Calculated properties

Formula; Space group; System; Functional; Remark; Highest zone-center phonon frequency [cm-1]
monoclinic ZnCdSSe; #8; -; GGA-PBEsol; without LO-TO splitting; 299
MgCdZn4S6; P3m1; -; GGA-PBEsol; without LO-TO splitting; 393
rhombohedral SnGeSeTe; #160; under 1 GPa; r²SCAN; without LO-TO splitting; 178
orthorhombic MoAl2; #63; -; GGA-PBEsol; without LO-TO splitting; 424
Ti2Rh4SiGe; Cmmm; +1.5% biaxial strain in the (001) plane; PET-OMat-S (machine-learned potential); without LO-TO splitting; 309
tetragonal ordered Mg0.5Hg0.5S; #122; -; r²SCAN; without LO-TO splitting; 356
orthorhombic CsCuF5; #71; -; PET-MAD-S 1.6 (machine-learned potential); without LO-TO splitting; 671
In4GaAs3Sb2; R3m; -; r²SCAN; without LO-TO splitting; 222